Computed values

When NiPdCoFe [Pmmm] is calculated with EAM (force field), the shear modulus (VRH average) is 52.63 GPa, the Hill Young's modulus E$_H$ is 141.9 GPa, the Poisson's ratio (Hill) is 0.348, the longitudinal acoustic velocity (polycrystalline average) is 4.888 km s⁻¹, the polycrystalline shear wave velocity is 2.362 km s⁻¹ and the Debye temperature from elastic constants is 342.2 K.
We ran RPBE on NbSnGe$_2$ [P$\bar{4}$m2] and found that its mean density of states in a window of roughly ±0.2 eV centred on E$_F$ is 0.800 states/eV per atom, its average v$_F$ is 3.335 10⁵ m/s, its shear modulus (VRH average) is 6.25 GPa, its Hill Young's modulus E$_H$ is 18.03 GPa, its elastic modulus C$_{11}$ is 59.18 GPa and its elastic modulus C$_{12}$ is 47.33 GPa.
We ran PW91 on ordered Sn$_{0.25}$Si$_{0.25}$Ge$_{0.5}$ [R3m] (ε$_{biax}$ = +1% in the (10$\bar{1}$0) plane) and found that its mean density of states in a window of roughly ±0.2 eV centred on E$_F$ is 0.044 states/eV per atom.
We ran rev-vdW-DF2 on InY$_2$N$_3$ [Immm] (remark: doubtful) and found that its reciprocal of the direction-averaged inverse hole effective mass is 0.615 m0.
When PtNi2 [P21/m] (spins ferromagnetic) is calculated with DFT-PBE, the cell length a is 4.471 Å, the unit-cell parameter b is 2.673 Å, the lattice parameter c is 6.373 Å, the density is 13.63 g/cm³, the average distance from each atom to its closest neighbor is 2.545 Å and the lattice parameter β (conventional cell) is 90.27 deg.
When SnIn$_3$Pd$_8$ [P$\bar{6}$m2] (12 GPa) is calculated with DFT-r2SCAN, the relative change in volume ΔV/V$_0$ is -6.510 %.
We ran PET-OMAD-S (machine-learned potential) on MgZn5As4 [P-42m] (remark: without LO-TO splitting) and found that its highest phonon wavenumber at q = 0 (without LO–TO splitting) is 285 cm⁻¹.
When B$_5$AlN$_6$ [P31m] is calculated with DFT-r2SCAN, the average electron effective mass is 0.44 m0.
When K$_3$P [P6$_3$/mmc] (applied [1$\bar{1}$00]–[0001] shear of +3.6%) is calculated with DFT-PBE, the strain energy is 0.754 meV per atom and the shear component of the stress tensor is 0.187 GPa.
When Zn2SSe [P-4m2] (+1.5% biaxial strain in the (001) plane, other dimensions held) is calculated with CHGNet 0.3.0+D3(BJ) (machine-learned potential), the strain energy is 4.566 meV per atom and the mean in-plane normal stress in the tension-positive convention is 2.047 GPa.
We ran rev-vdW-DF2 on AlCrO$_2$Cl$_2$ [Pmm2] (+1.5% strain applied along the [010] axis) and found that its magnetization M is 0.5 μB per atom.
We ran DFT-PBE on a two-dimensional (2D) nanosheet of NbSSe and found that its mean density of states in a window of roughly ±0.2 eV centred on E$_F$ is 0.939 states/eV per atom and its mean 2D Young's modulus is 85.25 N/m.
When Ti6ZnSn [P-6m2] (+0.5% biaxial strain in the (11-20) plane) is calculated with DFT-PBEsol, the mean atomic volume is 17 A^3/atom.
When ordered Ge$_{0.3125}$Si$_{0.6875}$ [Pm] (ε$_{biax}$ = -1% in the (001) plane) is calculated with DFT-r2SCAN, the cell length a is 6.672 Å, the unit-cell parameter b is 3.858 Å, the lattice parameter c is 12.95 Å, the density is 3.399 g/cm³, the average distance from each atom to its closest neighbor is 2.360 Å and the smallest first-neighbour distance of germanium is 2.360 Å.
When calcite-type GaBO$_3$ (ε$_{biax}$ = +1.2% in the (0001) plane) is calculated with DFT-PBEsol, the average electron effective mass is 0.55 m0.
We ran DFT-r2SCAN on VTaSc$_2$O$_8$ [I$\bar{4}$] (ε$_{biax}$ = -1% in the (001) plane) and found that its perpendicular strain ε$_⊥$ along the (001) normal is 0.778 %.